[DFT-LDA] wolframite-type ScTaO4 (P2/c), Hf substituting for Ta, 1 in 4 (remark: doubtful: it includes the strain energy of another functional's geometry): substitution energy = 1.1 eV
[GGA-PBEsol] SrMg6Ag2 (P4/mmm, tetragonal), yttrium replacing strontium, 1 of 4 replaced: substitution energy = 0.2 eV